Simulation summary

[Ru(SO4)(H2O)5]⁺(aq) = [Ru(SO4)(OH)(H2O)4](aq) + H⁺(aq), ligand, in any protonation state: sulfate by LC-ωPBE-D3(BJ)/SMD//B3LYP-D4 with no outer waters and a literature proton hydration energy (remark: the same calculation in ωB97M-V/SMD missed its lab check; the method's mean absolute error on like measurements is 4.1 log units) → pKa (25 °C) 1.4
the aqueous equilibrium [Ga(C3H3O4)(H2O)5]²⁺ ⇌ [Ga(C3H2O4)(H2O)4]⁺ + H2O + H⁺, ligand, in any protonation state: malonate by LC-ωPBE-D3(BJ)/SMD//B3LYP-D4 with no outer waters and a literature proton hydration energy (remark: the same calculation in ωB97M-V/SMD missed its lab check; the method's mean absolute error on like measurements is 4.1 log units) → pKa (25 °C) -3.5
aqueous-phase deprotonation [Co(C2H3N3)(H2O)5]³⁺ → [Co(C2H3N3)(OH)(H2O)4]²⁺ + H⁺, ligand, in any protonation state: 1,2,4-triazole by r2SCAN-D4/SMD//B3LYP-D4 with 12 explicit outer waters (remark: the same calculation in ωB97M-V/SMD missed its lab check; the method's mean absolute error on like measurements is 2.6 log units) → pKa (25 °C) 1.4
aqueous-phase deprotonation [In(C2H8N2)(H2O)4]³⁺ → [In(C2H8N2)(OH)(H2O)3]²⁺ + H⁺, ligand, in any protonation state: ethylenediamine by ωB97M-V/SMD//B3LYP-D4 with 12 explicit outer waters plus a DLPNO-CCSD(T) correction found without them (remark: the same calculation in ωB97M-V/SMD missed its lab check; the method's mean absolute error on like measurements is 1.9 log units) → pKa (25 °C) 4.0
loss of H⁺ from the neutral complex [Ta(C6H4O2)(OH)3(H2O)] to give [TaO(C6H4O2)(OH)2(H2O)]⁻ in water, ligand, in any protonation state: catecholate by r2SCAN-D4/SMD//B3LYP-D4 with 12 explicit outer waters (remark: the same calculation in ωB97M-V/SMD missed its lab check; the method's mean absolute error on like measurements is 2.6 log units) → pKa (25 °C) 4.3
dissociation of [WO2(O2)(OH)]⁻ into [WO3(O2)]²⁻ and H⁺ in water, ligand, in any protonation state: peroxide by r2SCAN-D4/SMD//B3LYP-D4 with 12 explicit outer waters (remark: the same calculation in ωB97M-V/SMD missed its lab check; the method's mean absolute error on like measurements is 2.6 log units) → pKa (25 °C) 4.9
dissociation of [ScCl(H2O)7]²⁺ into [ScCl(OH)(H2O)4]⁺, H⁺ and 2 H2O in water by r2SCAN-D4/SMD//B3LYP-D4 with no outer waters and a literature proton hydration energy (remark: the same calculation in ωB97M-V/SMD missed its lab check; the method's mean absolute error on like measurements is 4.0 log units) → pKa (25 °C) -2.9
the aqueous equilibrium [TeOF5]⁻ + H2O ⇌ [TeOF5(OH)]²⁻ + H⁺ by PBE0-D3(BJ)/SMD//B3LYP-D4 with no outer waters and a literature proton hydration energy (remark: the same calculation in ωB97M-V/SMD missed its lab check; the method's mean absolute error on like measurements is 4.1 log units) → pKa (25 °C) 18.3
aqueous deprotonation C3H3O4⁻ → C3H2O4²⁻ + H⁺, ligand, in any protonation state: malonate by DLPNO-CCSD(T)/CBS//B3LYP-D4 plus ωB97M-V/SMD solvation with no outer waters and a literature proton hydration energy (remark: the same calculation in ωB97M-V/SMD missed its lab check; the method's mean absolute error on like measurements is 3.2 log units) → pKa (25 °C) 13.3
H2O uptake by the [Ge(C2H4NO2)(OH)4]⁻ anion in aqueous solution yielding the [Ge(C2H4NO2)(OH)5]²⁻ dianion and H⁺, ligand, in any protonation state: glycinate by ωB97M-V/SMD//B3LYP-D4 with 12 explicit outer waters plus a DLPNO-CCSD(T) correction found without them (remark: the same calculation in ωB97M-V/SMD missed its lab check; the method's mean absolute error on like measurements is 1.9 log units) → pKa (25 °C) 16.1
dissociation of aqueous [Ga(C5H7O2)(H2O)4]²⁺ into [Ga(C5H7O2)(OH)(H2O)3]⁺ and H⁺, ligand, in any protonation state: acetylacetonate by PBE0-D3(BJ)/SMD//B3LYP-D4 with no outer waters and a literature proton hydration energy (remark: the same calculation in ωB97M-V/SMD missed its lab check; the method's mean absolute error on like measurements is 4.1 log units) → pKa (25 °C) 1.0
the aqueous equilibrium [Pd(OH)2(H2O)2] ⇌ [Pd(OH)3(H2O)]⁻ + H⁺ by r2SCAN-D4/SMD//B3LYP-D4 with 12 explicit outer waters (remark: the same calculation in ωB97M-V/SMD missed its lab check; the method's mean absolute error on like measurements is 2.6 log units) → pKa (25 °C) 5.9
the aqueous equilibrium C4H16N3³⁺ ⇌ C4H15N3²⁺ + H⁺, ligand, in any protonation state: diethylenetriamine by r2SCAN-D4/SMD//B3LYP-D4 with 12 explicit outer waters (remark: the method's mean absolute error on like measurements is 2.0 log units) → pKa (25 °C) 3.9
aqueous equilibrium C2H10N2²⁺ ⇌ C2H9N2⁺ + H⁺, ligand, in any protonation state: ethylenediamine by ωB97M-V/SMD//B3LYP-D4 with 12 explicit outer waters plus a DLPNO-CCSD(T) correction found without them (remark: the method's mean absolute error on like measurements is 1.0 log units; a structure keeps a stray imaginary mode) → pKa (25 °C) 8.3
the aqueous equilibrium [In(C3H4N2)(H2O)5]³⁺ ⇌ [In(C3H4N2)(OH)(H2O)4]²⁺ + H⁺, ligand, in any protonation state: pyrazole by PBE0-D3(BJ)/SMD//B3LYP-D4 with no outer waters and a literature proton hydration energy (remark: the same calculation in ωB97M-V/SMD missed its lab check; the method's mean absolute error on like measurements is 4.1 log units; a structure keeps a stray imaginary mode) → pKa (25 °C) 0.0
dissociation of [MoO3(C2H4NO2)(H2O)]⁻ into [MoO3(C2H4NO2)(OH)]²⁻ and H⁺ in water, ligand, in any protonation state: glycinate by r2SCAN-D4/SMD//B3LYP-D4 with no outer waters and a literature proton hydration energy (remark: the same calculation in ωB97M-V/SMD missed its lab check; the method's mean absolute error on like measurements is 4.0 log units) → pKa (25 °C) 11.8